According to r²SCAN, Cu3ScS3 (R-3) has a bulk modulus divided by modulus of rigidity of 2.07, a speed of sound (longitudinal) of 5.50 km s⁻¹, a sound velocity vT (shear mode) of 2.98 km s⁻¹, a mean sound speed of 3.33 km s⁻¹, a Debye temp. of 391 K and a κ_min of 1.0 W m⁻¹ K⁻¹.
According to r²SCAN+rVV10, CsLiCl2 (C2/c) has a bulk modulus divided by modulus of rigidity of 2.13, a speed of sound (longitudinal) of 3.07 km s⁻¹, a sound velocity vT (shear mode) of 1.65 km s⁻¹, a mean sound speed of 1.84 km s⁻¹, a Debye temp. of 179 K and a κ_min of 0.38 W m⁻¹ K⁻¹.